Calculated properties

cubic zirconium nitride in Fm-3m, #225, vacancy-mediated bismuth diffusion, substitutional on the Zr site, paired with V_Zr by r2SCAN → Bader charge of Bi (in the lowest state) 1.50 e, magnetic moment of Bi (in the lowest state) 0 μB, relaxation volume (in the lowest state) 5.7 Å³, shortest Bi-N distance (in the lowest state) 2.27 Å